DFT results

With r2SCAN+U, we obtain for the hafnium vanadium oxide HfV$_{2}$O$_{6}$ in C2/m a bulk modulus K of 77 GPa.
With DFT-r2SCAN, we obtain for BaZnClF$_{3}$ in Cmc2$_{1}$ a bulk modulus K of 55 GPa.
With DFT-r2SCAN, we obtain for ZnAl2GeAs4 in I-42m a bulk modulus K of 73 GPa.
With r2SCAN+rVV10, we obtain for Tl$_{2}$Ag$_{2}$TeS in P2$_{1}$/m a bulk modulus K of 48 GPa.
With r2SCAN+rVV10, we obtain for Be$_{2}$SiS$_{4}$ in Pmn2$_{1}$ a bulk modulus K of 63 GPa.
Calculations on the gallium molybdenum fluoride GaMoF$_{6}$ in R$\bar{3}$ with r2SCAN+U+rVV10 yield a bulk modulus K of 44 GPa.
With r2SCAN+U, we obtain for the cesium molybdenum oxide Cs$_{2}$MoO$_{3}$ in Cmcm a bulk modulus K of 49 GPa.
With r2SCAN+rVV10, we obtain for the Sc-Mg-Pt compound ScMgPt$_{2}$ in P4/mmm a bulk modulus K of 148 GPa.
With DFT-r2SCAN, we obtain for the thallium cobalt telluride TlCoTe$_{2}$ in P$\bar{3}$m1 a bulk modulus K of 50 GPa.
With DFT-r2SCAN, we obtain for Sc$_{3}$Sb$_{2}$S in P$\bar{3}$m1 a bulk modulus K of 78 GPa.
Calculations on Ti$_{8}$CN$_{7}$ in Fm$\bar{3}$m with DFT-r2SCAN yield a bulk modulus K of 293 GPa.
With DFT-r2SCAN, we obtain for Ru2BeSi in Fm-3m a bulk modulus K of 269 GPa.
With r2SCAN+rVV10, we obtain for the aluminum niobium oxide AlNbO$_{3}$ in P$\bar{6}$m2 a bulk modulus K of 252 GPa.
Calculations on the Ti-Ga compound TiGa$_{3}$ in Pm$\bar{3}$m with DFT-r2SCAN yield a bulk modulus K of 105 GPa.
With DFT-r2SCAN, we obtain for BeSiO$_{3}$ in Cc a bulk modulus K of 97 GPa.
With DFT-PBEsol, we obtain for the Lu-Co compound Lu$_{5}$Co$_{3}$ in P4/ncc a bulk modulus K of 84 GPa.
Calculations on Si3C2S2 in P-4m2 with r2SCAN+D4 yield a bulk modulus K of 62 GPa.
Calculations on PbBiHfO$_{4}$Cl in P2$_{1}$/c with r2SCAN+rVV10 yield a bulk modulus K of 57 GPa.
With r2SCAN+rVV10, we obtain for BaTe$_{2}$O$_{4}$F$_{2}$·H$_{2}$O in C2/c a bulk modulus K of 37 GPa.
Calculations on LiPdSb in P63/mmc with DFT-r2SCAN yield a bulk modulus K of 85 GPa.
Calculations on Zn$_{5}$Ga$_{16}$O$_{2}$N$_{18}$ in Cm with DFT-r2SCAN yield a bulk modulus K of 104 GPa.
With r2SCAN+rVV10, we obtain for the lithium tin sulfide Li$_{2}$Sn$_{2}$S$_{3}$ in C2/m a bulk modulus K of 32 GPa.
With r2SCAN+U, we obtain for columbite-type NiV2O6 in Pbcn a bulk modulus K of 168 GPa.
Calculations on Sc15Os5C19 in P2/m with r2SCAN+rVV10 yield a bulk modulus K of 197 GPa.
Calculations on Cu$_{2}$Ge$_{2}$AsP$_{3}$ in Pmn2$_{1}$ with DFT-r2SCAN yield a bulk modulus K of 88 GPa.
Calculations on InSn$_{3}$GeTe$_{5}$ in R3m with r2SCAN+rVV10 yield a bulk modulus K of 45 GPa.
With r2SCAN+U, we obtain for Ca$_{8}$Cr$_{3}$IrV$_{4}$O$_{24}$ in P$\bar{1}$ a bulk modulus K of 195 GPa.
Calculations on SeS in P3$_{1}$21 with DFT-r2SCAN yield a bulk modulus K of 12 GPa.
Calculations on the neodymium tungsten oxide Nd$_{2}$WO$_{6}$ in P2/c with r2SCAN+U yield a bulk modulus K of 150 GPa.
Calculations on V2MoRu in Fm-3m with DFT-r2SCAN yield a bulk modulus K of 259 GPa.
Calculations on the osmium vanadium silicide Os$_{2}$VSi in Fm$\bar{3}$m with DFT-r2SCAN yield a bulk modulus K of 312 GPa.
Calculations on the mercury zinc antimonide HgZn$_{2}$Sb$_{3}$ in Pbca with DFT-r2SCAN yield a bulk modulus K of 51 GPa.